Simulation summary

Within HSE06, CsRbAuP (Amm2) is found to have a theoretical width of the largest electronic gap close to E_F of 1.287 eV and a theoretical energy gap between occupied and unoccupied states of 1.287 eV.
Within r2SCAN, a neutral Al-on-Mo antisite defect (AlMo) in Mo2Zn9Al3 (P-3m1) (cell size N_atoms = 42) is found to have a DOS near E_F (about ±0.4 eV) of 0.234 states/eV per atom.
Within LC-ωPBE, Lu replacing Ca (LuCa) in scheelite-type calcium molybdenum oxide (25% Lu substitution) is found to have a theoretical energy gap between occupied and unoccupied states of 6.918 eV, a total magnetization of the cell of 1 μ_B and a maximum spin magnetic moment on a single atom of 0.534 μ_B.
Within EAM (force field), TaPt (001) (Pmma) (slab thickness = 5.0 Å) (remark: doubtful: this method may have relaxed the cell to another structure than the given one) is found to have a specific surface energy of 1.74 J/m².